DFT results

tetragonal Hf2SnSiO8 (space group I-4m2, #119)
functional: MACE-MPA-0+D3(BJ) (machine-learned potential)
remark: without LO-TO splitting
top optical phonon: 934 cm-1